Calculated properties

compound	space group	case	theory	refractive index at 1064 nm, if that lies below the direct gap	birefringence at 1064 nm, if that lies below the direct gap
monoclinic HgZnSi2As4	Pc	gap: own, wavelength: 1064, thickness: 500	r2SCAN with independent particles and HSEsol's gap, at 1064 nm	3.54	0.059